First-principles data

Crystal	System	Functional	Remark	As–Si distance (6th to 7th nearest Si atoms) [angstrom]	Radial spring constant between arsenic and the 6th to 7th closest silicon atoms [eV/Å²]
Si	arsenic interstitial (As_i), net charge +1 e	GGA-PBEsol	from a small supercell, whose images affect the defect strongly	3.03	0.9